First-principles data

With r²SCAN, we obtain for Ta replacing Ir at the coherent twin interface with (111) twin plane in Ir (Fm-3m) a Bader charge of Ta at the site nearest the fault plane of 1.75 e, a nearest-neighbour distance of Ta at the site closest to the fault plane of 2.712 Å, a Q_Bader(Ta), far from the fault of 1.76 e, a dNN(Ta) far from the fault of 2.712 Å and a relaxation volume far from the fault of 2.8 Å3.

With r2SCAN+rVV10, we obtain for the reaction Ru(EtCp)(dmpd) → C14H19Ru* + H* (by C-H scission; Ru(EtCp)(dmpd) = (2,4-dimethylpentadienyl)(ethylcyclopentadienyl)ruthenium) on Cu2O(100) with 5.6 bridging OH per nm² (a model of copper's native oxide) (1.43 nm² cell) a r(H–O) for the bond formed, product structure of 0.98 Å and a r(C–Cu) for the bond formed, product structure of 1.87 Å.

With r2SCAN on HSE06 geometries, we obtain for the C(i)-O(i) complex in Si-I (charge +1, spin 1/2, about Cs symmetry, nucleus: Si with 4 Si at 2.32 to 2.36 Å, 3.38 Å from the atom with the most spin, mean of 2 alike) (remark: sensitive to the k-mesh; rough, as it's sensitive to the k-mesh; the isotropic part lacks core polarization) a ²⁹Si Fermi contact term of -46.4 MHz and an anisotropic part b of the silicon-29 hyperfine interaction (where A∥ = a + 2b) of -5.33 MHz.

Calculations on the gas-phase ion-pair formation e⁻ + BF(NH2)2 → BF(NH2)⁺ + NH2⁻ + e⁻ with B2GP-PLYP-D3(BJ)//ωB97X-D3(BJ) (remark: not checked against measurements) yield a thermochemical threshold Eth(0 K) of 12.03 eV.

Calculations on polar orthorhombic ZrO2 (space group 29) with cation-site Sb at 12.5% and compensating O vacancies on 3.12% of the O sublattice (stress-free, one quasi-random Zr28Sb4O62 cell) with r2SCAN+rVV10 yield a crystal volume per cation-sublattice site of 34.75 Å3 and a d_polar, anion average, referenced to fluorite sites of 0.233 Å.

With r2SCAN+rVV10, we obtain for SrTiO3 (perovskite, 4 f.u. cell, 1 La in place of Sr, 1 Al in place of Ti) (lowest arrangement found, (111) film clamped to the lattice of SrRuO3, space group P1, pseudocubic axes a ≤ b ≤ c) (remark: not checked against measurements; functionals disagree on how polar it is; for one orientation of the dopants; omits the quantum motion that keeps real SrTiO3 non-polar; includes local shifts around the defects) a polar displacement parallel to a averaged over titanium sites of 0.002 Å, a mean Ti polar displacement ⟨ub⟩ of 0.021 Å and an average polar displacement of Ti along c of 0.006 Å.

With r2SCAN+rVV10//PBE0-D3(BJ), we obtain for the gas-phase reaction CH3CH(OH)CH2NCH2 → CH3CHCHNCH2 + H2O (remark: not checked against measurements) a ΔHr(T = 298 K) of 41.5 kJ mol⁻¹.

With PBEsol, we obtain for monoclinic (P21/c) Hf0.5Zr0.5O2 with Ca on 6.25% of the cation sites and Nb on 12.5% of the cation sites (stress-free, one quasi-random Hf13Zr13Nb4Ca2O64 cell) (remark: not checked against measurements) a relative energy (polar Pca2_1 phase = 0) of -69.7 meV per formula unit.

Calculations on acetylacetone (enol) adsorbed on bare monoclinic HfO2(-111) (coverage 0.76 per nm², intact) with RPBE-D3//r2SCAN+rVV10 (remark: at best metastable, as a reacted form is lower in r2SCAN+rVV10) yield an E_slab+ads − E_slab − E_ads,free of -1.23 eV.

With rev-vdW-DF2, we obtain for RuF on C/Ru(0001) at an C precoverage of 3.9 atoms/nm² (1.02 nm² cell) (remark: the search may have missed a lower arrangement of the layer) a net charge of the adsorbed species by Bader analysis of 0.12 e, a change in surface work function after adsorption of 0.33 eV and an ω_max of the adsorbate (harmonic) of 629 cm⁻¹.

With r2SCAN+rVV10, we obtain for Sr-doped monoclinic Hf0.5Zr0.5O2 (P21/c) with Sr on 3.12% of cation sites and charge-compensating vacancies on 1.56% of O sites (stress-free, one quasi-random Zr16Hf15SrO63 cell) (remark: not checked against measurements) a relative energy (polar Pca2_1 phase = 0) of -25.2 meV per formula unit.

With detailed balance with unit sticking on rev-vdW-DF2, we obtain for I* on Ni/Si-terminated NiSi(111) (remark: this method missed its lab check on binding energies) a log10 k_des (s⁻¹) at 200 °C of -15.4, a log10 k_des (s⁻¹) at 300 °C of -10.3 and a log10 k_des (s⁻¹) at 400 °C of -6.7.

Calculations on the gas-phase dissociation As(CF3)2⁺ (rearranged) → As(CF3)⁺ (rearranged) + CF3 with ωB97M-V//ωB97X-D3(BJ) (remark: not checked against measurements) yield a dissociation energy at 0 K of 2.15 eV.

With HSE06 on r2SCAN geometries, we obtain for a Zn atom (bonded to 4 O at 1.94 to 2.00 Å) in In-Zn-O in the amorphous phase (In:Zn at. ratio 2:1) (defect-free, quenched sample 1) (remark: such values missed their lab check; a learned potential made the glass; the sign means little, as η is near 1) a C_Q(⁶⁷Zn) of -20.4 MHz.

With HSE06 on r2SCAN geometries, we obtain for an O atom (bonded to 1 In and 2 Ga; 3.46 Å from the defect) at an O vacancy holding one H (charge -1; as H on metal; the missing O was bonded to 2 In and 1 Ga; nearest metals Ga at 1.7 Å, In at 2.6 Å, Ga at 3.2 Å, Zn at 3.3 Å and In at 3.5 Å) in low-density non-crystalline InGaZnO4 (mass density 4.75 g/cm³) (remark: such values missed their lab check; a learned potential made the glass; it may ionize in a larger cell; metals trap two of the electrons, and in HSE06 such forms are almost never as stable as charge +1) a ¹⁷O quadrupolar coupling constant C_Q of 4.93 MHz.

With PBE0-D3(BJ)//ωB97X-D3(BJ), we obtain for the gas-phase dissociative ionization e⁻ + MoO → Mo⁺ + O + 2 e⁻ (remark: not checked against measurements) a thermochemical threshold Eth(0 K) of 12.24 eV.

Calculations on the surface reaction Hf(NH2)Br(ads) → Hf(HBr)(NH)(ads) on HfN(100) with Hf/N termination with RPBE//rev-vdW-DF2 (remark: this method puts whole depositions too far uphill; the program warned about an electronic state; a pose with a barely broken bond is lower) yield a reaction energy with each species adsorbed separately of 2.69 eV.

Calculations on Cu-site W impurity at the edge dislocation (b = 1/2⟨110⟩) in Cu (Fm-3m) (Burgers vector 1/2⟨110⟩, line along ⟨112⟩, glide plane (111), one defect per 8.7 Å of line) with r2SCAN on PBEsol geometries (remark: this method missed its lab check) yield a dislocation binding energy Eb (Eb > 0 means attraction) of 0.18 eV.

With HSE06, we obtain for the O(C) defect in 4H-CSi (4H polytype, charge +1, spin 1/2, on the hexagonal site of C, about Cs symmetry, nucleus: Si with 4 C at 1.87 to 1.89 Å, 2.89 Å from the atom with the most spin) (remark: the isotropic part lacks core polarization) a ²⁹Si Fermi contact term of -22.9 MHz and an anisotropic part b of the silicon-29 hyperfine interaction (where A∥ = a + 2b) of -1.95 MHz.

With scalar-relativistic ωB97M-V, we obtain for an isolated pair of neutral Ne and W atoms (lowest electronic state found, relative to the separate atoms) (remark: not checked against measurements) an energy relative to the separated atoms at R = 0.6 Å of 587.1 eV and an energy relative to the separated atoms at R = 0.7 Å of 330.8 eV.

With HSE06 (relaxed in HSE06), we obtain for an interstitial H2 molecule in amorphous In-Ga-Zn oxide (In:Ga:Zn = 5:1:6) (mean over sites beside voids) (remark: a learned potential made the glass; not checked against measurements) a minimum energy barrier for a single hop from H2 to one H on a metal atom plus a hydroxyl, charge 0 of 0.44 eV and a lowest single-hop migration barrier of H2 in charge state 0 of 1.05 eV.

With r2SCAN ΔSCF on HSE06 geometries, we obtain for a Zr atom (bonded to 6 O at 2.04 to 2.36 Å; 2.1 Å from the defect's centre; 6.3 Å into the orthorhombic Hf0.5Zr0.5O2 from the interface) at an O vacancy (charge 0; 5.7 Å into the orthorhombic Hf0.5Zr0.5O2 from the interface) in a stack of o-phase Hf0.5Zr0.5O2(100) on an amorphous SiO2 layer (remark: atoms' shifts narrowly missed their lab check; one small model of the interface; the alloy is an ordered stand-in) a XPS binding-energy shift of Zr 3d from the same atom's defect-free value of -0.95 eV.

With r²SCAN, we obtain for an O atom (bonded to 3 In; to 4 In without the defect; 3.33 Å from the defect) at an O vacancy holding one H (charge +1; as H on metal; the missing O was bonded to 4 In; nearest metals In at 2.0 Å, In at 2.3 Å, In at 2.6 Å, In at 2.6 Å and In at 3.5 Å) in amorphous InGaZnO_x (In/Ga/Zn molar ratio 4/1/1) (remark: not checked against measurements; a learned potential made the glass; without the cell's charged background, about 0.2 eV higher per unit of positive charge; with the core hole its sign may differ) an O 1s XPS binding energy shift (initial-state approximation) referenced to the mean of all O sites in the defect-free film of 0.04 eV and an O 1s binding energy shift without final-state effects, relative to the same atom in the absence of the defect of -0.04 eV.

Calculations on antipolar orthorhombic (Pbca) Hf0.5Zr0.5O2 with Al on 6.25% of the cation sites and Ta on 6.25% of the cation sites (stress-free, one quasi-random Hf14Zr14Al2Ta2O64 cell) with r2SCAN+rVV10 yield a mean net Bader charge of Al of 2.60 e, a mean net Bader charge of Hf of 2.73 e, a mean net Bader charge of Zr of 2.69 e, a mean net Bader charge of Ta of 3.04 e and a mean net Bader charge of O of -1.36 e.

With LDA on r2SCAN+rVV10 geometries, we obtain for Ga_Al substitutional defect at the 180° DW on (21-30) in wz-AlN (an IDB* with a kink every 2½ cells, whose step moves those kinks, charge 0, one defect per 82 Å² of wall) (remark: not checked against measurements) an Eb (wall step through the defect, easier direction) of 0.983 eV, an Eb (wall step through the defect, harder direction) of 0.983 eV, an overall DW propagation barrier across the defect site (easier direction) of 1.080 eV, an overall barrier to wall passage through the defect, higher-barrier direction of 1.081 eV and an energy barrier for moving the defect-free domain wall over the same wall area of 0.976 eV.

With ωB97M-V//ωB97X-D3(BJ), we obtain for the SbH2 + I channel of gas-phase SbH2I dissociation (remark: not checked against measurements) a bond dissociation energy at 0 K of 2.00 eV.

With PBE0-D3(BJ)//ωB97X-D3(BJ), we obtain for the reactant complex of the gas-phase reaction Ru(C2H5)Cp(CO)2 + SiCl(OSiH3)3 → RuCpCl(CO)2 + Si(OSiH3)3(CH2CH3) (singlet; second reactant: a molecular model of a chloride; surface modeled: silica) (remark: not checked against measurements) an enthalpy at 298 K with respect to the infinitely separated reactants of -24.9 kJ mol⁻¹.

Calculations on CH3C* on Co/Si-terminated CoSi(100) (1.17 nm² cell) with RPBE//rev-vdW-DF2 (remark: not checked against measurements) yield an adlayer formation energy per adsorbate at 0.9/nm², with gaseous CH4 and H2 as reference states of 2.60 eV, an adlayer formation energy per adsorbate at 2.6/nm², with gaseous CH4 and H2 as reference states of 2.54 eV, an adlayer formation energy per adsorbate at 4.3/nm², with gaseous CH4 and H2 as reference states of 2.69 eV, an adlayer formation energy per adsorbate at 5.1/nm², with gaseous CH4 and H2 as reference states of 2.73 eV, an adlayer formation energy per adsorbate at 6.0/nm², with gaseous CH4 and H2 as reference states of 2.90 eV and an adlayer formation energy per adsorbate at 6.8/nm², with gaseous CH4 and H2 as reference states of 3.03 eV.

With r²SCAN, we obtain for magnesium at the Σ7 (321)[-111] symmetric tilt grain boundary in body-centered cubic molybdenum (substituting for Mo 0.8 Å from the boundary plane, one solute atom per 0.93 nm²) (remark: this method missed its lab check) a solute binding energy relative to a substitutional site in bulk Mo, negative if bound of -0.24 eV.

With HSE06, we obtain for polar orthorhombic (Pca21) HfO2 with Sr on 9.38% of the cation sites and compensating vacancies on 4.69% of the O sites (stress-free, one quasi-random Hf29Sr3O61 cell) (remark: not checked against measurements; the polar phase is strongly distorted) a lattice parameter a of 5.239 Å, a b of 5.112 Å and a lattice constant c of 5.145 Å.

Calculations on the gas-phase dissociative electron attachment e⁻ + Ti(NMe2)2 → Ti(NMe2) + NMe2⁻ with PBE0-D3(BJ)//ωB97X-D3(BJ) (remark: not checked against measurements; a ground state's spin is unsure) yield a thermochemical threshold Eth(0 K) of 3.03 eV.

With r²SCAN, we obtain for monoclinic (P21/c) ZrO2 with Gd on 6.25% of the cation sites, Ti on 3.12% of the cation sites and compensating vacancies on 1.56% of the O sites (stress-free, one quasi-random Zr29Gd2TiO63 cell) an εr^S (static, mean) of 20.3, an ε_min^S (static, smallest principal value) of 17.4, an intermediate principal value of the clamped static dielectric tensor of 21.0 and a maximum principal value of the clamped static dielectric tensor (constant strain) of 22.6.